Task: estimate the PET-OMat-S (machine-learned potential) result for orthorhombic Mn₆Pt₅Co [Pmmm].
Answer: formation energy per atom -0.30 eV per atom

Q: What does r2SCAN+rVV10 give for hexagonal La₂HfN₂O₂ [P6̄m2] (remark: doubtful: it includes the strain energy of another functional's geometry)?
A: The formation energy per atom is -2.54 eV per atom.

Q: What does DFT-LDA give for trigonal Sn₃V₂S₂Se₈ [P3m1] (remark: doubtful: it includes the strain energy of another functional's geometry)?
A: The formation energy per atom is -0.43 eV per atom.

Q: What does DFT (PBEsol) give for PdSe [P42/m]?
A: The formation energy per atom is -0.32 eV per atom.